DFT results

We ran r²SCAN on Sr3SnO4 [P21/m] and found that its net spin moment is 0.0 μ_B/atom.

When GeTeSe4 [P2_1/m] is calculated with r2SCAN+rVV10, the net spin moment is 0.0 μ_B/atom.

When MnV2S3 [R-3c] is calculated with r²SCAN, the net spin moment is 0.0 μ_B/atom.

We ran r2SCAN+U on MnFeRuO6 [Pmn21] and found that its net spin moment is 0.0 μ_B/atom.

When Al2Te3 [Cc] is calculated with r2SCAN+rVV10, the net spin moment is 0.0 μ_B/atom.

When VPdCuP2 [Pmn2_1] is calculated with r2SCAN+rVV10 (remark: the magnetic order is undecided), the net spin moment is 0.0 μ_B/atom.

We ran r²SCAN on CrSi3 [P-1] (remark: the magnetic order is undecided) and found that its net spin moment is 0.0 μ_B/atom.

When RaOs2O6 [P-1] is calculated with r²SCAN, the net spin moment is 0.0 μ_B/atom.

We ran r²SCAN on lead pyrotantalate [Cmc2_1] and found that its net spin moment is 0.0 μ_B/atom.

When TiTaCr [P3m1] is calculated with r²SCAN, the net spin moment is 0.0 μ_B/atom.

When La2Ga3Ge [P-6m2] is calculated with r²SCAN, the net spin moment is 0.0 μ_B/atom.

We ran r²SCAN on LiMg6GaO8 [P4/mmm] and found that its net spin moment is 0.0 μ_B/atom.